Computed values

MgScS₂I (space group I4̄m2) | PBEsol | formation energy -1.41 eV/atom
Ga3Sn (space group Cm) | MACE-MPA-0 (machine-learned potential) | formation energy 0.04 eV/atom
TiTa₈AlC₆ (space group P6̄m2) | r2SCAN (remark: doubtful) | formation energy -0.65 eV/atom
CoNi₃Sn₄ (space group R3) | RPBE | formation energy 0.08 eV/atom
PZT 50/50 (Pb₂ZrTiO₆) (space group Imm2) | PBE | formation energy -2.37 eV/atom
Ca₂MgPdZn (space group Imm2) | PBE | formation energy -0.43 eV/atom
BaSc₄Si₃ (space group P4/mmm) | LDA (remark: doubtful: it includes the strain energy of another functional's geometry) | formation energy -0.54 eV/atom
Pb₂SeTe (space group P2/m), chemically ordered, P2/m | r2SCAN | formation energy -0.58 eV/atom
WMoSe2Te2 (space group P3m1) | PBE+rVV10L | formation energy -0.36 eV/atom
Sr₂ZrSnO₆ (space group Fm3̄m) | revTPSS (remark: doubtful: it includes the strain energy of another functional's geometry) | formation energy -2.84 eV/atom
barium calcium tungstate (Ba₂CaWO₆) (space group I4/m) | r2SCAN (remark: doubtful: it includes the strain energy of another functional's geometry) | formation energy -3.05 eV/atom
Ti2PdCu (space group Pmm2) | PBEsol | formation energy -0.32 eV/atom
Pb₂TiSnO₆ (space group Pmm2) | SevenNet-0 (machine-learned potential) | formation energy -1.88 eV/atom
SrHfZn₄Sb₄ (space group P2/m) | MACE-MPA-0 (machine-learned potential) (remark: doubtful: it relaxed to a cell whose proportions differ from the given one's by over 8%) | formation energy -0.23 eV/atom
Ti2Mo2CN (space group Cmmm) | PBE (remark: doubtful: it includes the strain energy of another functional's geometry) | formation energy -0.67 eV/atom
MnRu₃Sn₆ (space group P4̄c2) | PBE | formation energy -0.04 eV/atom
InGaP2 (space group P3m1) | LDA | formation energy -0.28 eV/atom
hafnium disilicide (HfSi₂) (space group P6/mmm) | PBEsol | formation energy -0.24 eV/atom
Cs₂Mg₃N₂S (space group P6/mmm) | LDA | formation energy -0.42 eV/atom
lead sulfite (PbSO₃) (space group P2₁/m) | SevenNet-0 (machine-learned potential) | formation energy -1.34 eV/atom; vs experimental value: PbSO3 (phase not stated): formation enthalpy -669.9 kJ/mol (298 K)
TaNb₂Si₆ (space group C222) | optB88-vdW (remark: doubtful: it includes the strain energy of another functional's geometry) | formation energy -0.40 eV/atom
K₂Cd₂PSb (space group P3m1) | PET-MAD-S 1.6 (machine-learned potential) | formation energy -0.38 eV/atom
Ta₂TiCo₉ (space group P3̄m1) | PBE | formation energy -0.24 eV/atom
Ca3P2As4I4 (space group P3m1) | PET-OMAD-S (machine-learned potential) (remark: doubtful: it relaxed to a cell whose proportions differ from the given one's by over 8%) | formation energy -0.30 eV/atom
SnGeS₂ (space group Cm) | rSCAN (remark: doubtful: it relaxed to a cell whose proportions differ from the given one's by over 8%) | formation energy -0.29 eV/atom
YPt₂Sb₂ (space group I4/mmm) | MS2 (remark: doubtful: it includes the strain energy of another functional's geometry) | formation energy -0.61 eV/atom
FeCo2Pd (space group P-6m2) | LAK (remark: doubtful: it includes the strain energy of another functional's geometry) | formation energy 0.12 eV/atom
WReSe₄ (space group P6̄m2) | LAK (remark: doubtful: it includes the strain energy of another functional's geometry) | formation energy -0.28 eV/atom
CoPtF₄ (space group Cmmm) | PBE (remark: doubtful: the run may have ended in a false, metastable or unconverged electronic or spin state) | formation energy -1.14 eV/atom
4H-zinc sulfide (space group P6₃mc), P63mc (form 2) before relaxation | PET-OMat-S (machine-learned potential) | formation energy -0.82 eV/atom; vs experimental value: ZnS (phase not stated): formation enthalpy -205.98 kJ/mol, or -1.0674 eV/atom (298.15 K)
BiRuO3 (space group R3c) | MS2 (remark: doubtful: it includes the strain energy of another functional's geometry) | formation energy -0.98 eV/atom
HgZnSTe (space group R3m) | LDA | formation energy -0.40 eV/atom